First-principles data

Formula  Space group  Theory  Remark  Result
Cs4K2CuSi2O8  P42/mnm  r2SCAN meta-GGA  -  average second-order on-site IFC of Cs atoms 41 N/m; average second-order on-site IFC of K atoms 53 N/m; average second-order on-site IFC of Cu atoms 234 N/m; average second-order on-site IFC of Si atoms 684 N/m; average second-order on-site IFC of O atoms 229 N/m
Ag3In(PO4)2  C2/m  r2SCAN meta-GGA  has imaginary modes; without LO-TO splitting  highest-frequency Γ mode without LO–TO splitting 1086 cm-1
Cu2B2SeS3  C2, no. 5  r2SCAN meta-GGA  signs depend on the cell's orientation  second-order nonlinear coefficient d23 -8.13 pm/V; second-order nonlinear coefficient d14 -7.54 pm/V; second-order nonlinear coefficient d16 4.51 pm/V; second-order nonlinear coefficient d22 -4.26 pm/V
Ta2AlC MAX phase  P63/mmc  r2SCAN meta-GGA  -  a-axis plasma energy 5.9 eV; ω_p (E ∥ c) 2.5 eV